Computed values

Crystal	System	Functional	Remark	¹⁷O quadrupolar coupling constant C_Q [MHz]	Asymmetry η_Q of the quadrupole coupling tensor
non-crystalline InGaZnO4 formed by cooling at 3 kelvin per picosecond	O atom (bonded to 2 In and 1 Ga at 1.87 to 2.19 Å), melt-quench model no. 5, without defects	r2SCAN	such values missed their lab check; a learned potential made the glass	5.68	0.35